At the DFT (r2SCAN) level, an O atom (bonded to 3 In and 1 Ga; 3.34 Å from the defect) at an O vacancy holding two H (charge +2; as one H on metal and a hydroxyl; the missing O was bonded to 3 In and 1 Zn; nearest metals In at 2.1 Å, In at 2.3 Å, Zn at 2.3 Å, In at 2.6 Å and Ga at 3.3 Å) in amorphous In-Ga-Zn oxide (In:Ga:Zn = 4:1:1) (remark: such values missed their lab check; a learned potential made the glass) shows a quadrupole coupling C_Q of ¹⁷O of 2.27 MHz and a field-gradient asymmetry η of 0.72. According to rev-vdW-DF2, the band of the bend of OH bonded to two Al (the highest in wavenumber of 3 such; one mode per cell) at the reacting site after the step O-H* + O-MoF5* → (O)2MoF4* + HF (earlier: MoF6 binds at O-H and loses F as HF) on hydroxylated α-Al2O3(0001), with 15.3 bridging OH per nm² (1.4 nm² cell) (remark: not checked against measurements; the product may have lower forms) has an infrared intensity (per cell, field normal to the surface) of 0.3 km/mol. At the DFT (LDA) level, layered hexagonal AlN (layers constrained to be planar) co-doped with 2.08% Hf on the cation sublattice and 2.08% C on the anion sublattice (stress-free, Al47HfCN47 SQS supercell, one configuration) (remark: not checked against measurements) shows an energy relative to the wurtzite phase of 171.9 meV per formula unit. At the rev-vdW-DF2 level, the surface-bound H atom on a slab of RuAl(110) with Al and Ru in the top layer (least tightly bound of 8 adsorbed H per cell (10.5 per nm²), on its energetically most favorable site, with the others kept on the surface) shows a largest displacement of a host atom (in the cell, from all its H atoms together) of 0.11 Å and a strain energy of the host lattice (in the cell, from all its H atoms together) of 0.24 eV. According to r2SCAN+rVV10, the reaction ZnI* + Cl* + HI(g) → ZnI2* + HCl(g) at a top Zn atom (originally bonded to 4 Cl) on δ-ZnCl2 (100) slab (surface unit cell of 1.82 nm²) (remark: not checked against measurements) has a reaction energy of the ligand's uptake of -0.17 eV. At the r2SCAN+rVV10 level, the reaction Zn(C2H5)2(g) + NH2* → NH(ZnC2H5)* + C2H6(g) (exchange with a surface group; the two bonds swap partners) at a surface Ga atom on (0001) surface of GaN, hydrogen-terminated away from the reaction site (θ_H = 0.75 ML, neighbouring Ga site occupied by H, cell area 1.05 nm²) (remark: the surface rearranged as it relaxed) shows a length of the new Zn-N bond in the product of 1.83 Å. According to DFT (r2SCAN), the V_O + 2H defect close to the orthorhombic Hf0.5Zr0.5O2(100)/amorphous Al2O3 interface (within non-crystalline Al2O3, 0.7 Å from interface no. 1) (remark: one site in one model; a lower structure may be missing; not checked against measurements) has a binding energy (positive if bound) relative to 2 separate atoms of interstitial H 5.4 Å into the amorphous Al2O3 (Fermi level at mid-gap of orthorhombic Hf0.5Zr0.5O2) of -0.36 eV. At the r2SCAN+rVV10 level, the etch step *SH + *SH → *S + H2S(g) (H2S forming from SH and a neighbouring SH; once the site has reacted with 2 HCl) on bare zinc-blende ZnS(110) (surface unit cell of 1.22 nm²) (remark: the initial surface may have a lower form; the path doesn't form the gaseous product; the saddle covers only a later part of the step) shows a zero-point correction to the activation barrier of -0.14 eV. According to r2SCAN ΔSCF on r2SCAN+rVV10 geometries, a Ru atom (bonded to 5 O, and to 2 Ru of the surface) of intact adsorbed Ru(acac)3 on adsorbate-free Ru (0001) facet (at a coverage of 0.63/nm²) (remark: not checked against measurements; partly dissociated, with a bond stretched by over 18%; less sure for a transition metal in a compound) has a core-level Ru 3d5/2 binding-energy shift (relative to Ru bonded to 10 C in gaseous RuCp2, after adding the adsorbate-free surface's work function) of -0.10 eV, an initial-state part of the Ru 3d5/2 shift (relative to Ru bonded to 10 C in gaseous RuCp2, after adding the adsorbate-free surface's work function) of 2.90 eV and a final-state (screening) part of the Ru 3d5/2 shift (relative to Ru bonded to 10 C in gaseous RuCp2, after adding the adsorbate-free surface's work function) of -3.00 eV. According to DFT-PBEsol, O-deficient orthorhombic Pca2_1 Hf0.5Zr0.5O2 with uncompensated vacancies on 3.12% of the O sites ((111) film, +2% biaxial strain, Hf16Zr16O62 SQS cell, homogeneous polarization switching with polar and spacer layers interchanged) (remark: not checked against measurements) has an energy of the reversed state relative to the start, with the dopants left in place of 11.6 meV per formula unit and a spontaneous polarization (half the charge switched along c) of 50.4 μC/cm². At the HSE06-D3(BJ)//r2SCAN+rVV10 with a CCSD(T) cluster correction level, the etch step (*N)SiF3 + HF(g) + HF(g) → *NH + HF(g) + SiF4(g) (HF breaking the last Si-N back bond, with a second HF as the proton's relay; once the site has reacted with 2 HF; the site also has a dative bond to *NH2) on a-Si3N4 surface model with 4.3 NH2 sites and 4.3 NH sites per nm² (1.16 nm² surface cell, reaction at Si breaking its 1.73 Å bond, initial-state bond distances 1.61, 1.61, 1.63 Å (F) and 1.73, 2.15 Å (N)) (remark: not checked against measurements; its edge-sharing tetrahedra may be unusually reactive; one patch of a glass that a learned potential made; one site of one small amorphous model; the by-product is still bonded; the surface is metastable, as it has a lower form) shows a reaction energy (from the separated reactants to the adsorbed products, before desorption) of -1.40 eV and a desorption energy of both gaseous products of 0.89 eV. According to harmonic transition-state theory on r2SCAN+rVV10//rev-vdW-DF2, SiH3SiH2_ad → SiH3_ad + SiH2_ad on O-precovered Mo3Si(110) (Si-term., 5.9 O_ad/nm²) (1.35 nm² surface supercell) (remark: the same calculation in rev-vdW-DF2 missed its lab check on clean surfaces' barriers; the layer rearranges into a higher form than its reference, and a lower one may exist) has a log10 of the backward rate constant in s⁻¹ (300 °C, per site at unit coverages) of 5.3. According to DFT (r2SCAN), an Y–H defect pair (Y_La–H_i) in A-type lanthanum oxide (charge +1, C1 symmetry, local vibrational mode: the 2nd highest of 3, a bend or wag of H across its bond to O) has a harmonic wavenumber of 1142 cm-1 and a harmonic wavenumber (D in place of the defect's H) of 814 cm-1. At the rev-vdW-DF2 level, adsorbed BH2 on Mo(110) (cyclopentadienyl precoverage 2.3 nm⁻²) (1.75 nm² surface supercell) (remark: this method missed its lab check on clean surfaces; the clean surface's cell may differ in width) shows a change in adsorption energy from the clean surface (positive if weaker) of -0.06 eV. According to HSE06 + one-dimensional multiphonon theory, an Al–C defect pair (Al_Si–C_i) in silicon (Si) (μ_tot(q = 0) = 1 μB, μ_tot(q = -1) = 0 μB, q = -1 in a metastable atomic configuration) (remark: such values missed their lab check badly, and real capture can be far faster) has a direct multiphonon capture cross-section at 300 K (electron capture at charge 0) of 4.1e-15 cm², a direct multiphonon capture cross-section at 150 K (electron capture at charge 0) of 3.8e-15 cm², a direct multiphonon capture cross-section at 450 K (electron capture at charge 0) of 4.3e-15 cm², a direct multiphonon capture coefficient at 300 K (electron capture at charge 0) of 8.6e-08 cm³/s and an activation energy of the capture cross-section near 300 K (electron capture at charge 0) of 0.00 eV. At the transition-state theory on RPBE//r2SCAN+rVV10 level, the reaction H2S → SH* + H* (dissociative adsorption) on bare GaAs(110) (1.35 nm² cell) (remark: r2SCAN+rVV10 missed its lab check on barriers) shows a log10 of the rate constant of crossing the barrier in s⁻¹ (from the adsorbed state, 300 °C) of 5.2 and a log10 of the rate constant of crossing the barrier in s⁻¹ (from the adsorbed state, 400 °C) of 6.3. At the transition-state theory with Eckart tunneling on PW6B95-D3(BJ)//ωB97X-D3(BJ) level, the gas-phase protolysis Al(CH3)2Cl + CH3C(O)OH → Al(CH3C(O)O)(CH3)2 + HCl (remark: the same calculation in ωB97M-V missed its lab check on rates; overstated, as the saddle lies below the reactants) shows a log10 of the rate constant in cm³ molecule⁻¹ s⁻¹ (100 °C, high-pressure limit) of -12.3, a log10 of the rate constant in cm³ molecule⁻¹ s⁻¹ (200 °C, high-pressure limit) of -12.8, a log10 of the rate constant in cm³ molecule⁻¹ s⁻¹ (300 °C, high-pressure limit) of -13.0 and a log10 of the rate constant in cm³ molecule⁻¹ s⁻¹ (400 °C, high-pressure limit) of -13.2. At the rev-vdW-DF2 level, H2 adsorbed on the H-precovered (13.8 nm⁻²), Al/Rh-terminated RhAl(110) surface (1.01 nm² surface supercell) (remark: this method missed its lab check on clean surfaces; it may split as it lands; it binds differently on the clean surface) shows a change in adsorption energy from the clean surface (positive if weaker) of 0.46 eV. According to HSE06 ΔSCF on r2SCAN geometries, a Ga atom (with a share of the trapped electrons; neighbours O at 1.84, 1.87 and 1.87 Å; nearest metal In at 2.60 Å; 3.5 Å from the defect) at an O vacancy holding one H (charge -1; as H on metal; the missing O was bonded to 4 In; nearest metals In at 2.2 Å, In at 2.3 Å, In at 2.5 Å, In at 2.6 Å and Ga at 3.5 Å) in amorphous In-Ga-Zn oxide (In:Ga:Zn = 3:1:1) (remark: not checked against measurements; a learned potential made the glass; it may ionize in a larger cell; metals trap two of the electrons, and in HSE06 such forms are almost never as stable as charge +1; without the cell's charged background, about 0.2 eV higher per unit of positive charge) has a core-level Ga 2p binding-energy shift (relative to its element's mean in the defect-free film) of -0.39 eV. According to r2SCAN on HSE06 geometries, a Pd-on-Zr substitution (Pd_Zr) in m-zirconia (charge -3, spin 1/2, about C1 symmetry, nucleus: O with 3 Zr at 2.06 to 2.20 Å and 1 Pd at 2.12 Å, 2.12 Å from the atom with the most spin) has a quadrupole coupling eQVzz/h of ¹⁷O of -1.16 MHz and a net spin on the atom (in its Voronoi cell) of 0.040 electrons. According to rev-vdW-DF2//r2SCAN+rVV10, the reaction 1/2 F2(g) → F(surface) on initially clean Rh(111) after adsorption of 1.3 F atoms per nm² (surface unit cell of 0.75 nm²) (remark: r2SCAN+rVV10 missed its lab check; its electronic state is in doubt; r2SCAN+rVV10's magnetism here may be an artefact) has a mean reaction energy (from zero up to this coverage) of -2.58 eV. According to r2SCAN on HSE06 geometries, a Ge–Hf defect pair (Ge_Al–Hf_Al) in aluminum nitride (AlN) (charge +1, spin 1/2, about C1 symmetry, nucleus: Al with 4 N at 1.88 to 1.90 Å, 5.3 Å from the atom with the most spin) (remark: this charge is never the stable one) has a quadrupole coupling eQVzz/h of ²⁷Al of 2.46 MHz and a net spin on the atom (in its Voronoi cell) of 0.005 electrons. According to HSE06 ΔSCF, a Zn atom (bonded to 4 O at 1.94 to 2.05 Å; 2.9 Å from the defect's centre; 0.3 Å into the amorphous InGaZnO4 from the interface) at C on O's site with added H (charge +7; 2.8 Å into the amorphous InGaZnO4 from the interface) in a stack of a-Al2O3 on a-InGaZnO4 (remark: atoms' shifts narrowly missed their lab check; one small model of the interface; includes a wider rearrangement of the stack; an unsure alignment; atoms move off their sites) has a core-level Zn 2p binding-energy shift (relative to the mean line inside the amorphous InGaZnO4 without the defect) of 2.07 eV. According to hybrid DFT (HSE06), O interstitial in amorphous In-Ga-O (In:Ga = 3:1) (site hosting a peroxo group at defect charge 0, one O neighboring Ga at 2.04 Å and In at 2.14 Å, its partner three In at 2.16, 2.32 and 2.40 Å, Fermi level at the bottom of the conduction band, with respect to 1/2 O2) (remark: a learned potential made the glass; not checked against measurements, and a related check on crystals missed; one site in one model; includes a lasting rearrangement of the glass) has a formation energy (charge -2) of -0.04 eV.